DFT results

When an Au$_\text{Al}$ center in orthorhombic Al$_{2}$O$_{3}$ (Pbcn, orthorhombic) (on 1 of 16 sublattice sites) is calculated with r2SCAN+rVV10, the substitution energy is 10.36 eV.